First-principles data

We ran SevenNet-l3i5 (machine-learned potential) on CuCaAlSe₃ (Cm) and found that its formation energy from the elements is -0.97 eV/atom. We ran vdW-DF-C09 on IrCu7 (P4/mmm) (remark: doubtful: it includes the strain energy of another functional's geometry) and found that its formation energy from the elements is 0.07 eV/atom. When Zn₂Si₂Bi₃Sb (C2) is calculated with WC (remark: doubtful: it includes the strain energy of another functional's geometry), the formation energy from the elements is 0.19 eV/atom. When VW₃N₅ (Cm) is calculated with MACE-MPA-0 (machine-learned potential) (remark: doubtful: it relaxed to a cell whose proportions differ from the given one's by over 8%), the formation energy from the elements is -0.46 eV/atom.